PBEsol run on RbAmO2F2 [R-3m], (11-20) surface, 4.2 Å film finished: ionization energy = 3.57 eV
r2SCAN+D3(BJ) run on Pt2ZrS2Se4 [Cm, #8], free-standing 2D crystal, 4 layers finished: mean electron effective mass = 0.48 m_e
HSE06 run on Ir5Ru [P4/mmm, #123] finished: calculated band gap = 0.00 eV
AM05 run on La3Rh2PtSn3 [P31m], neutral Sn vacancy, 27-atom cell finished: density of states within about 0.4 eV of the Fermi level = 0.583 states/eV per atom
SevenNet-l3i5 (machine-learned potential) run on Sn3Ge3Si10 [Cm, #8], neutral vacant tin site (Va_Sn) (next to 1 Ge and 3 Si), 32-atom cell, from the pure elements finished: formation energy = 2.13 eV
PBEsol run on (0001) Pt3Cr surface [P63/mmc, #194], 11.2 Å film finished: surface energy = 2.04 J/m2
HSE06+D3(BJ) run on CaP2O4H4 [C2/c], neutral H vacancy (site 1 of 2), 66-atom cell, from the pure elements (remark: doubtful: it includes the strain energy of another functional's geometry) finished: formation energy = 1.68 eV
PBEsol run on Al5NiPd4 [P4/mmm, #123], germanium-on-aluminum substitution (Ge_Al) (site 1 of 3), 1 in 20 finished: substitution energy = 1.39 eV